Computed values

We ran MACE-MPA-0 (machine-learned potential) on Zn3PtSn8 (Pm-3m) and found that its bulk modulus is 57 GPa.